formula, space group, case, functional, remark, result
"hydroxylated α-Al₂O₃ substrate, (0001) face, bridging OH site density 15.3 nm⁻²", -, "reaction O-H* + InMe3 → O-InMe2* + CH4 (first ligand exchange), 1.37 nm² surface cell", ωB97M-V//r2SCAN+rVV10, not checked against measurements, "adsorption energy of the reactant before it reacts (negative values mean binding) -1.30 eV; energy of the separated products relative to the separated reactants -1.53 eV; reaction energy from separated reactants to separated products, best site found -1.63 eV; reaction energy ΔE, separated reactants → adsorbed products (before desorption) -1.73 eV; energy cost of desorbing the gaseous product from the surface 0.20 eV"
W, Im-3m, yttrium on a tungsten site at a coherent twin boundary (CTB) on (112), r2SCAN meta-GGA, -, "Bader charge on Y at the site closest to the fault plane 1.34 e; nearest-neighbor distance of Y on the site nearest the fault plane 2.837 angstrom; net atomic charge of Y from Bader analysis, far from the fault 1.29 e; shortest bond length of Y in the bulk-like region away from the fault 2.812 angstrom; relaxation volume far from the fault 6.9 Å³"
gaseous Zn(ptac)2(CH4O)2 (CH4O has SMILES CO), -, "from the crystal with space group P-1, 1 formula unit per primitive cell", rev-vdW-DF2, -, dipole moment 0.51 D; mean distance between bonded zinc and oxygen atoms 2.107 angstrom
Zr5Pb3Si, P63/mcm, r2SCAN structure, HSE06 + Boltzmann transport with a constant mean free path, the same calculation in r2SCAN missed its lab check; the mean Hall coefficient's sign depends on the scattering that is assumed, "low-field ordinary Hall constant at 295 K for a field applied along the a direction (positive if hole-like) 0.434 ×10⁻¹⁰ m³/C; low-field ordinary RH (295 K, H ∥ c) 1.29 ×10⁻¹⁰ m³/C; 295 K ordinary Hall coeff. (low field, avg. over directions, − for electrons, + for holes) 0.718 ×10⁻¹⁰ m³/C"
polar orthorhombic (Pca21) Hf0.5Zr0.5O2 with Mg on 9.38% of the cation sites and compensating vacancies on 4.69% of the O sites, -, "stress-free, one quasi-random Zr15Hf14Mg3O61 cell", r2SCAN+rVV10, -, cell volume per cation 33.23 Å³; average polar anion displacement relative to the fluorite structure 0.224 angstrom
amorphous SiO2 with 4.1 F per nm², -, "ligand transfer F* + Hacac → acac* + HF, which hands acac to a top Si atom (originally bonded to 3 O and 1 F), 1.45 nm² cell", ωB97M-V//r2SCAN+rVV10 with a CCSD(T) cluster correction, r2SCAN+rVV10 missed its lab check on barriers; a higher saddle may lie on the way; one patch of a glass that a learned potential made, "activation energy from the adsorbed state 1.22 eV; transition state energy with respect to the separated reactants 0.53 eV; backward barrier from the adsorbed product state 0.35 eV; Ea,overall (largest rise from any state to a later one, incl. desorption) 1.22 eV"
perovskite BaSnO3, -, "(110) film at +2% biaxial strain, space group Cmmm, pseudocubic axes a ≤ b, single domain at 0 K and fixed strain", r2SCAN+rVV10 with PBEsol's Born charges and ε∞, not checked against measurements, lowest principal static k-value 18.1; middle eigenvalue of ε_static 21.1; highest principal value of the static permittivity tensor 22.7
Ti/Cu(111) (single adatom), -, -, transition-state theory on PBEsol with r2SCAN+rVV10's prefactor, "the same calculation in r2SCAN+rVV10 missed its lab check on barriers; only a scale, as the barrier is under 3 kT", site-to-site jump frequency per path along the easiest direction at 25 °C 8.7e+11 s⁻¹; site-to-site jump frequency per path along the easiest direction at 100 °C 1e+12 s⁻¹; site-to-site jump frequency per path along the easiest direction at 250 °C 1.2e+12 s⁻¹; site-to-site jump frequency per path along the easiest direction at 400 °C 1.3e+12 s⁻¹